compound  symmetry  system  theory  remark  result  expt.
monoclinic Sn2GeSe6  C2/m  -  SCAN  -  theoretical energy gap 0.45 eV  -
WTe2  Pmn21  sheet, 2 layers  LDA  -  density of states within about 0.2 eV of the Fermi energy 0.199 states/eV per atom  -
CdSnTe2  R-3m  -  WC  -  density of states within about 0.2 eV of the Fermi energy 0.269 states/eV per atom; average electron speed at the Fermi level 5.829 10⁵ m/s  -
NiSi  -  (001) thin film, approx. thickness 11 Å, Ge instead of the outermost Si  LDA  -  density of states within about 0.2 eV of the Fermi energy 0.397 states/eV per atom  -
TiTa2N3  I4/mmm  (001) surface, 19.5 Å film  LDA  doubtful: it includes the strain energy of another functional's geometry  specific surface energy 1.50 J m⁻²  -
orthorhombic BN  Fmm2  atomically thin sheet, number of layers: 2  PBE  -  electron affinity χ 1.63 eV  BN (cubic, F-43m): electron affinity -0.3 eV
orthorhombic NbTa2Si6 (001) surface  C222  t_film = 19.8 Å  PBE  -  mean nearest-neighbour (NN) spacing 2.591 angstrom; z_max − z_min of the slab's atomic positions 17.80 angstrom; minimum nearest-neighbour distance 2.541 angstrom  -
tetragonal TiNbCN  I-4m2  -  MACE-MPA-0 (machine-learned potential)  -  polycrystalline transverse sound velocity 5.173 km s⁻¹; Debye temperature ΘD from the average sound velocity 782.6 K  -
NaCoF4  Cmmm  -  PET-OMat-S (machine-learned potential)  -  min. optical phonon freq. at Γ (imag. as negative) 91.01 cm^-1  -
tetragonal TlCsClI (110) surface  P4mm  t_film = 10.3 Å  HSE06@PBE  -  electron affinity χ 1.90 eV  -
trigonal AlIn2P2Sb (11-20) surface  P-3m1  t_film = 3.8 Å  r²SCAN  -  theoretical smallest direct gap 0.451 eV  -
GeSSe  -  atomically thin sheet  HSE06@PBE  doubtful  ionization potential 6.09 eV  -
orthorhombic ordered NbAs0.5P0.5  Imm2  V_P^{0} defect, 36-atom supercell  PBE  -  average outward relaxation of the first-neighbor shell around the defect 0.022 angstrom; displacement d_max of the most displaced host atom 0.059 angstrom  -
orthorhombic AuBiO3 (010) surface  Ama2  t_film = 13.2 Å  PBEsol  -  specific surface energy 0.60 J m⁻²  -
rhombohedral Al2BaB2O7  R32  -  PBEsol  -  me* 0.54 m₀  -
hexagonal Sc2Sr2CAs2  P-6m2  V_Sc^{0} defect (6-fold site), 28-atom supercell, referenced to the pure elements  PBEsol  -  ΔEf 4.12 eV  -